DFT results

We ran rev-vdW-DF2 on the band of the Si-O stretch of O bonded to Hf and Si (mixed with the Si-O stretch of OH bonded to Si; the lower in wavenumber of 2 such; one mode per cell) at the reacting site before the step (O)2Hf(NEtMe)2* + H2O → (O)2Hf(NEtMe)(OH)* + HNEtMe (earlier: Hf(NEtMe)4 binds at O-H and loses NEtMe as HNEtMe, then the grafted group loses NEtMe as HNEtMe to another O-H) on amorphous SiO2 slab bearing 4.1 OH per square nanometer of surface (cell area 1.5 nm²) (remark: such values missed their lab check in r2SCAN+rVV10; one small patch, and a learned potential made the glass) and found that its ν̃_harm is 969 1/cm.